Computed values

LAK ΔSCF on r2SCAN geometries run on low-density a-InGaZnO₄ (ρ = 5.53 g/cm³), random atom, defects: none (remark: not checked against measurements; a learned potential made the glass) finished: O 1s core-level binding energy shift relative to the O average in the defect-free film, averaged over the 4 sites bonded to 1 Ga and 3 Zn = 0.16 eV, O 1s core-level binding energy shift relative to the O average in the defect-free film, averaged over the 4 sites bonded to 2 In and 1 Ga = -0.07 eV, O 1s XPS binding-energy shift from the element's average in the defect-free film (mean over the 5 sites with a bonding environment of 2 In, 1 Ga and 1 Zn) = 0.18 eV, O 1s core-level binding energy shift relative to the O average in the defect-free film, averaged over the 5 sites bonded to 2 In and 2 Zn = -0.25 eV, O 1s ⟨ΔE_b⟩ over the 4 sites with bonds to 4 In (zero at the mean O binding energy of the film without defects) = -0.11 eV, O 1s core-level binding energy shift relative to the O average in the defect-free film, averaged over the 6 sites bonded to 1 In and 2 Ga = 0.14 eV